Calculated properties

Formula & Space group & Case & Theory & Remark & Result \\
\hline
silicon (Si) & - & v_Si-v_Si associate, charge -1, spin 1/2, about Cs symmetry, nucleus: Si with 4 Si at 2.36 Å, 9.69 Å from the atom with the most spin & HSE & the ground state is unsure; may not be the lowest state of this charge; may be spin-contaminated; not the lowest state that a search found & net spin within the atom's Voronoi cell -0.031 electrons; s contribution to the site's PAW-sphere spin magnetisation -0.003 electrons; p contribution to the site's PAW-sphere spin magnetisation -0.011 electrons; atomic d spin population ρ_d (PAW sphere) -0.001 electrons \\
4H-SiC & P63mc & interstitial N, 4H polytype, charge 0, spin 1/2, about Cs symmetry, nucleus: Si with 4 C at 1.85 to 1.89 Å, 4.4 Å from the atom with the most spin, mean of 2 alike & DD-PBE0 on HSE06 geometries & - & net spin within the atom's Voronoi cell 0.008 electrons \\